First-principles data

NiNa2O2 in R-3m by PBEsol (remark: doubtful) -> c lattice constant 25.03 angstrom
CsKRb2Mg4P4 in I4mm, +1% biaxial strain in the (100) plane by r²SCAN -> c lattice constant 16.26 angstrom, mass per unit volume 2.835 g cm⁻³, average nearest-neighbor distance 2.924 angstrom, smallest first-neighbour distance of rubidium 3.488 angstrom, longest Rb–neighbour distance in the first coordination sphere 4.507 angstrom, out-of-plane strain normal to (100) -0.306 %
HfCo2Si2 in I4/mmm, under biaxial strain of -1.5% in the (100) plane by r²SCAN -> c lattice constant 9.412 angstrom, mass per unit volume 9.126 g cm⁻³, average nearest-neighbor distance 2.327 angstrom, smallest first-neighbour distance of silicon 2.196 angstrom, longest Si–neighbour distance in the first coordination sphere 2.293 angstrom, out-of-plane strain normal to (100) 1.193 %
MgInAlTe4 in I-4, -1% uniaxial strain along [100] by r²SCAN -> c lattice constant 12.38 angstrom, mass per unit volume 4.694 g cm⁻³, average nearest-neighbor distance 2.687 angstrom, smallest first-neighbour distance of tellurium 2.635 angstrom, longest Te–neighbour distance in the first coordination sphere 2.817 angstrom, mean ε_trans 0.336 %
CoFe2Ge in P4/mmm, under biaxial strain of -0.5% in the (100) plane by r²SCAN -> c lattice constant 3.739 angstrom, mass per unit volume 8.285 g cm⁻³, average nearest-neighbor distance 2.554 angstrom, smallest first-neighbour distance of iron 2.554 angstrom, longest Fe–neighbour distance in the first coordination sphere 2.606 angstrom, out-of-plane strain normal to (100) 0.573 %
Mg3ZnO4 in R-3m, +1.6% uniaxial strain along [1-100] by r²SCAN -> c lattice constant 29.11 angstrom, mass per unit volume 4.441 g cm⁻³, average nearest-neighbor distance 2.098 angstrom, smallest first-neighbour distance of zinc 2.128 angstrom, longest Zn–neighbour distance in the first coordination sphere 2.168 angstrom, mean ε_trans -0.327 %
wurtzite ZnO in P63mc, -1% biaxial strain in the (10-10) plane by HSE06 -> c lattice constant 5.170 angstrom, mass per unit volume 5.712 g cm⁻³, average nearest-neighbor distance 1.972 angstrom, smallest first-neighbour distance of zinc 1.972 angstrom, longest Zn–neighbour distance in the first coordination sphere 1.981 angstrom, out-of-plane strain normal to (10-10) 1.071 % [expt.: unstrained ZnO (P63mc): density 5.66 g/cm³ (300 K); unstrained ZnO (wurtzite, P63mc): a = 3.25, c = 5.206 Å (powder, biosynthesised at pH 12, crystallite size about 15 nm, X-ray diffraction)]
Sr2CuZn in R3m, +3.6% uniaxial strain along [11-20] by r²SCAN -> c lattice constant 23.75 angstrom, mass per unit volume 3.812 g cm⁻³, average nearest-neighbor distance 2.840 angstrom, smallest first-neighbour distance of zinc 2.495 angstrom, longest Zn–neighbour distance in the first coordination sphere 2.562 angstrom, mean ε_trans -1.271 %
Pb5Si3 in Amm2 by r²SCAN (remark: doubtful: two programs disagree under PBEsol) -> c lattice constant 14.29 angstrom
AlGaN2 in I-42d, under biaxial strain of +1.6% in the (100) plane by r²SCAN -> c lattice constant 9.019 angstrom, mass per unit volume 4.681 g cm⁻³, average nearest-neighbor distance 1.913 angstrom, smallest first-neighbour distance of aluminum 1.896 angstrom, longest Al–neighbour distance in the first coordination sphere 1.897 angstrom, out-of-plane strain normal to (100) -1.758 %
WMo3N4 in P-6m2, +1.6% [11-20] uniaxial strain by r²SCAN -> c lattice constant 2.845 angstrom, mass per unit volume 10.73 g cm⁻³, average nearest-neighbor distance 2.161 angstrom, smallest first-neighbour distance of tungsten 2.161 angstrom, longest W–neighbour distance in the first coordination sphere 2.174 angstrom, mean ε_trans -0.357 %
NbCo2Si2 in I4/mmm, under biaxial strain of +1.6% in the (100) plane by r²SCAN -> c lattice constant 9.858 angstrom, mass per unit volume 6.921 g cm⁻³, average nearest-neighbor distance 2.327 angstrom, smallest first-neighbour distance of silicon 2.207 angstrom, longest Si–neighbour distance in the first coordination sphere 2.350 angstrom, out-of-plane strain normal to (100) -1.276 %
WC-type MoC, under biaxial strain of +3% in the (10-10) plane by r²SCAN -> c lattice constant 2.902 angstrom, mass per unit volume 8.315 g cm⁻³, average nearest-neighbor distance 2.208 angstrom, smallest first-neighbour distance of molybdenum 2.208 angstrom, longest Mo–neighbour distance in the first coordination sphere 2.240 angstrom, out-of-plane strain normal to (10-10) -1.734 % [expt.: unstrained MoC (γ, WC type, P-6m2): a = 2.9, c = 2.82 Å (phase in sintered diamond-Mo composite, X-ray diffraction); unstrained MoC (γ, hexagonal, P-6m2): density 8.7 g/cm³]
Ga2CS in I-42d, under biaxial strain of -3.6% in the (100) plane by r²SCAN (remark: doubtful: two programs disagree under PBEsol) -> c lattice constant 9.457 angstrom, average nearest-neighbor distance 2.057 angstrom, smallest first-neighbour distance of carbon 1.949 angstrom, longest C–neighbour distance in the first coordination sphere 1.953 angstrom
Ge4SnSSe4 in R3m, +0.75% [1-100] uniaxial strain by r²SCAN -> c lattice constant 53.81 angstrom, mass per unit volume 5.198 g cm⁻³, average nearest-neighbor distance 2.639 angstrom, smallest first-neighbour distance of selenium 2.629 angstrom, longest Se–neighbour distance in the first coordination sphere 3.173 angstrom, mean ε_trans -0.362 %
SnO in Pmn21 by r²SCAN+rVV10 (remark: doubtful) -> c lattice constant 3.996 angstrom